First-principles data

crystal, symmetry, system, functional, net magnetic moment [μB per atom]
AlB2-type chromium diboride, -, -, PBEsol, 0.22
C6H6Cl6FeO9Ru2, P-1, at 0.5 GPa, r²SCAN+rVV10, 0.13